Simulation summary

Task: estimate the GGA-PBEsol result for intermetallic NbMo$_2$Al$_8$ (space group No. 12).
Answer: min. optical phonon freq. at Γ (imag. as negative) 124.1 cm-1

Q: What does MACE-MPA-0 (machine-learned potential) give for intermetallic TaFeRhZn (space group No. 216)?
A: The min. optical phonon freq. at Γ (imag. as negative) is 156.0 cm-1.

Q: What does LDA give for In3SeF7 (space group P3m1)?
A: The min. optical phonon freq. at Γ (imag. as negative) is 38.52 cm-1.

Task: estimate the PET-MAD-S 1.6 (machine-learned potential) result for intermetallic PtCu$_8$ (space group No. 139).
Answer: min. optical phonon freq. at Γ (imag. as negative) 111.5 cm-1

Q: What does GGA-PBEsol give for BiSO (space group No. 139)?
A: The min. optical phonon freq. at Γ (imag. as negative) is 59.66 cm-1.

Q: What does PET-OMat-S (machine-learned potential) give for intermetallic Ca$_4$La (space group No. 166)?
A: The min. optical phonon freq. at Γ (imag. as negative) is 32.83 cm-1.

Task: estimate the MACE-MPA-0 (machine-learned potential) result for Sc$_2$Ta$_3$C$_4$ (scandium tantalum carbide) (space group No. 12).
Answer: min. optical phonon freq. at Γ (imag. as negative) 111.9 cm-1

Task: estimate the GGA-PBEsol result for intermetallic MgZrPdZn (space group No. 216).
Answer: min. optical phonon freq. at Γ (imag. as negative) 107.2 cm-1

Q: What does MACE-MPA-0 (machine-learned potential) give for Mo$_2$Sb$_3$ (molybdenum antimonide) (space group No. 12)?
A: The min. optical phonon freq. at Γ (imag. as negative) is 70.52 cm-1.

Q: What does PET-OMat-S (machine-learned potential) give for GaAlS$_3$ (gallium aluminum sulfide) (space group No. 62)?
A: The min. optical phonon freq. at Γ (imag. as negative) is 35.64 cm-1.

Task: estimate the r²SCAN result for Tl$_5$F$_3$Br$_2$ (space group No. 12).
Answer: min. optical phonon freq. at Γ (imag. as negative) 16.59 cm-1

Task: estimate the PET-OMat-S (machine-learned potential) result for intermetallic Hf$_3$Rh$_2$NiGa$_3$ (space group No. 189).
Answer: min. optical phonon freq. at Γ (imag. as negative) 84.46 cm-1

Task: estimate the MACE-MPA-0 (machine-learned potential) result for intermetallic Zn$_2$Al$_7$ (space group No. 162).
Answer: min. optical phonon freq. at Γ (imag. as negative) 83.41 cm-1

Q: What does GGA-PBEsol give for La$_4$In$_2$O (lanthanum indium oxide) (space group No. 139)?
A: The min. optical phonon freq. at Γ (imag. as negative) is 52.83 cm-1.

Task: estimate the PET-OMat-S (machine-learned potential) result for BaRuIrGe$_2$ (barium ruthenium iridium germanide) (space group No. 119).
Answer: min. optical phonon freq. at Γ (imag. as negative) 87.87 cm-1

Task: estimate the GGA-PBEsol result for CdSn$_4$Te$_5$ (cadmium tin telluride) (space group No. 139).
Answer: min. optical phonon freq. at Γ (imag. as negative) 13.14 cm-1

Task: estimate the r²SCAN result for SbVO$_4$ (space group No. 14) (remark: not the ground state).
Answer: min. optical phonon freq. at Γ (imag. as negative) 136.0 cm-1

Task: estimate the MACE-MPA-0 (machine-learned potential) result for HfNb3CN2 (space group Imm2).
Answer: min. optical phonon freq. at Γ (imag. as negative) 107.2 cm-1

Task: estimate the EAM (force field) result for intermetallic Pt$_3$Pd (space group No. 194).
Answer: min. optical phonon freq. at Γ (imag. as negative) 69.13 cm-1

Q: What does GGA-PBEsol give for Y$_3$RhGa$_3$Si$_2$ (yttrium rhodium gallium silicide) (space group No. 189)?
A: The min. optical phonon freq. at Γ (imag. as negative) is 125.2 cm-1.

Task: estimate the GGA-PBEsol result for Ti4TaRu3Cu2 (space group R3m).
Answer: min. optical phonon freq. at Γ (imag. as negative) 79.83 cm-1

Task: estimate the SevenNet-0 (machine-learned potential) result for intermetallic Sc$_2$PdZn$_6$ (space group No. 12) (remark: doubtful: it relaxed to a cell whose proportions differ from the given one's by over 8%).
Answer: min. optical phonon freq. at Γ (imag. as negative) 55.09 cm-1

Task: estimate the PET-MAD-S 1.6+D3(BJ) (machine-learned potential) result for CsNa2TaS4 (space group I-42m).
Answer: min. optical phonon freq. at Γ (imag. as negative) 53.50 cm-1

Q: What does rVV10 give for GeSeTe (space group No. 12)?
A: The min. optical phonon freq. at Γ (imag. as negative) is 35.88 cm-1.

Task: estimate the GGA-PBEsol result for intermetallic Pd$_4$Ag$_5$ (space group No. 139).
Answer: min. optical phonon freq. at Γ (imag. as negative) 109.5 cm-1

Task: estimate the GGA-PBEsol result for MoTi$_3$C$_3$N (space group No. 160).
Answer: min. optical phonon freq. at Γ (imag. as negative) 140.6 cm-1

Task: estimate the EAM (force field) result for CoPt2Cu (space group R3m).
Answer: min. optical phonon freq. at Γ (imag. as negative) 60.50 cm-1

Task: estimate the PET-MAD-S 1.6 (machine-learned potential) result for BaCaZn (space group C2/m).
Answer: min. optical phonon freq. at Γ (imag. as negative) 51.35 cm-1

Task: estimate the rigid-ion Morse (force field) result for Sr2SiO4 (space group Fddd).
Answer: min. optical phonon freq. at Γ (imag. as negative) 52.66 cm-1

Task: estimate the GGA-PBEsol result for intermetallic CaRu$_2$Ga$_3$ (space group No. 63).
Answer: min. optical phonon freq. at Γ (imag. as negative) 14.33 cm-1

Task: estimate the GGA-PBEsol result for HgGeSe (space group No. 11).
Answer: min. optical phonon freq. at Γ (imag. as negative) -87.69 cm-1

Task: estimate the GGA-PBEsol result for WPt2Ni (space group I4/mmm).
Answer: min. optical phonon freq. at Γ (imag. as negative) 119.4 cm-1